DFT results

Task: estimate the r²SCAN+rVV10 result for monolayer α-In2Se3 (octahedral In down) on Pd(110).
Answer: unrelaxed work of separation 1.86 J/m², spacing 1.85 Å, work function of the contact 4.80 eV and change of vacuum level on adding the sheet -0.691 eV